CsK2Au3Bi2 [R-3m] was studied in SevenNet-l3i5 (machine-learned potential), where its elastic constant C44 equals 7.60 GPa, its Poisson's ratio (Hill average) equals 0.334, its longitudinal speed of sound in a polycrystal equals 1.549 km/s, its transverse speed of sound in a polycrystal equals 0.773 km/s and its elastic Debye temperature equals 79.14 K.
Within DFT (PBEsol), K2HfCl2I4 [No. 12] is found to have a volume of 35.8 Å³/atom.
Pd2Ag2Zn intermetallic [No. 139] was studied in r2SCAN meta-GGA, where its volume equals 15.4 Å³/atom.
Within DFT (PBEsol), In4N2PSb [No. 8] is found to have a formation energy of 0.21 eV/atom.
Within HSE06 hybrid DFT, the zinc gallium aluminum oxide Zn2GaAl3O8 [No. 166] (biaxial ε∥ = +2.4%, (0001) plane) is found to have a computed band gap of 5.12 eV.
Ta3HfV2C6 [P4mm] was studied in WC, where its density of states within about 0.4 eV of the Fermi level equals 0.463 states/eV per atom.
Within WC, the titanium iridium germanide TiIrGe [No. 187] (under uniaxial strain of +1.5% in the [0001] direction, other dimensions fixed) is found to have a density of states within about 0.2 eV of the Fermi level of 0.730 states/eV per atom and a mean Fermi velocity of 3.843 10⁵ m/s.
Within DFT (PBEsol), MgHgSn2AsP3 [P1] is found to have a mean electron effective mass of 0.04 m_e.